With DFT-HSE06, we obtain for AgIF6 in #225 a computed VBM–CBM gap of 3.61 eV.
Calculations on Na2TiCl4 in #55 with r²SCAN+U+rVV10 yield a formation energy of -1.99 eV atom⁻¹.
With DFT-r2SCAN, we obtain for Mn2TeO6 in #136 a magnetic moment per atom of 0.00 μ_B/atom.
Measurements on LaAlO3 (R-3c) find a static permittivity of 24 (pseudocubic). Calculations on rhombohedral LaAlO3 in #167 with DFT-HSE06 yield a static εr of 26.2.
With r²SCAN+rVV10, we obtain for La2Bi4Te7F4 in R-3m an atomic volume of 27.8 Å^3/atom.
When FeAs (Pnma) is measured, the density is 7.85 g/cm³ (300 K). With DFT-r2SCAN, we obtain for MnP-type FeAs in #62 a mass density of 7.75 g/cc, an E_hull (compound itself excluded from the hull) of 0 meV/atom, a cohesive energy per atom of 3.87 eV atom⁻¹ and a DOS at the Fermi level of 0.07 per eV per atom.
Calculations on Mg2ScRuO6 in #1 with DFT-r2SCAN yield a FM stabilisation energy against the most favourable competing order of -14.4 meV per magnetic atom.
With r²SCAN+rVV10, we obtain for CsSnAsSe4 in P-1 a mass density of 4.72 g/cc and a cohesive energy per atom of 3.13 eV atom⁻¹.